According to GGA-PBEsol, Zr3NiO (zirconium nickel oxide) (Cmcm) (ε_biax = +2% in the (001) plane) has a density of states N(E) averaged over approximately EF ± 0.2 eV of 0.723 states/eV per atom, a strain energy of 11.91 meV per atom and an average in-plane normal stress (+ tensile, − compressive) of 5.877 GPa. According to r²SCAN, Ca3MgAg2 intermetallic (P4/mmm) has a density of states N(E) averaged over approximately EF ± 0.2 eV of 0.777 states/eV per atom, a direction-averaged ωp of 5.557 eV, a basal-plane Drude plasma energy ħω_p of 5.657 eV, an ωp ∥ c of 5.350 eV, a directionally averaged resistivity–mean free path product of 11.42 10⁻¹⁶ Ω m² and an in-plane ρ0 × λ (⊥ c) of 11.09 10⁻¹⁶ Ω m². At the r²SCAN level, TaIr2Cu intermetallic (I4/mmm) shows a density of states N(E) averaged over approximately EF ± 0.2 eV of 0.478 states/eV per atom, an average electron speed at the Fermi level of 5.708 10⁵ m/s, a direction-averaged ωp of 5.754 eV, a basal-plane Drude plasma energy ħω_p of 4.768 eV, an ωp ∥ c of 7.339 eV and a directionally averaged resistivity–mean free path product of 9.841 10⁻¹⁶ Ω m². At the DFT-LDA level, TiAgAl intermetallic (P63/mmc) shows a density of states N(E) averaged over approximately EF ± 0.2 eV of 0.970 states/eV per atom. According to GGA-PBEsol, BaCuZn2 intermetallic (R3m) has a density of states N(E) averaged over approximately EF ± 0.2 eV of 0.591 states/eV per atom, an average electron speed at the Fermi level of 5.214 10⁵ m/s, a Voigt–Reuss–Hill shear modulus of 16.51 GPa, a Hill-averaged Young's modulus of 44.44 GPa, an elastic tensor component C11 of 106.6 GPa and an elastic tensor component C12 of 39.96 GPa. At the r2SCAN+SOC level, YZn2Ga2 intermetallic (I4/mmm) (under 3 GPa pressure) shows a density of states N(E) averaged over approximately EF ± 0.2 eV of 0.226 states/eV per atom. At the r²SCAN level, WMo4 (C2/m) shows a density of states N(E) averaged over approximately EF ± 0.2 eV of 0.554 states/eV per atom. According to SCAN, NiSi (Pmmn) (+4.5% shear strain between [010] and [100]) has a density of states N(E) averaged over approximately EF ± 0.2 eV of 0.261 states/eV per atom, an average electron speed at the Fermi level of 5.983 10⁵ m/s, a strain energy of 9.130 meV per atom and a shear stress σs of 5.811 GPa. According to r²SCAN, LiBaZnF6 (lithium barium zinc fluoride) (P312) (remark: doubtful: a missing or small moment may come from starting with too little spin, or none) has a density of states N(E) averaged over approximately EF ± 0.2 eV of 0.995 states/eV per atom. At the DFT-LDA level, Ba2CuAu intermetallic (P63/mmc) (uniaxially strained by +1.5% along [1-100], zero transverse strain) shows a density of states N(E) averaged over approximately EF ± 0.2 eV of 0.537 states/eV per atom, a strain energy of 1.152 meV per atom and a uniaxial stress (tension positive) of 0.763 GPa. According to r²SCAN, SiSn (R-3m) (-0.5% uniaxial strain along [0001]) has a density of states N(E) averaged over approximately EF ± 0.2 eV of 0.182 states/eV per atom and an average electron speed at the Fermi level of 4.484 10⁵ m/s. At the r²SCAN level, In2GaAs2Bi (Cm) shows a density of states N(E) averaged over approximately EF ± 0.2 eV of 0.024 states/eV per atom. At the DFT-LDA level, MoHfS3Te (P3m1) (under 4 GPa pressure) shows a density of states N(E) averaged over approximately EF ± 0.2 eV of 0.647 states/eV per atom. According to N12-SX, PdNiTe4 (P2/m) (+6.75% shear strain between [001] and [010]) has a density of states N(E) averaged over approximately EF ± 0.2 eV of 0.374 states/eV per atom. According to r²SCAN, MgAg2Al2 intermetallic (C2/m) (under 4.5 GPa pressure) has a density of states N(E) averaged over approximately EF ± 0.2 eV of 0.233 states/eV per atom. At the DFT-LDA level, infinite-layer CuSrO2 shows a density of states N(E) averaged over approximately EF ± 0.2 eV of 0.172 states/eV per atom and an average electron speed at the Fermi level of 6.882 10⁵ m/s.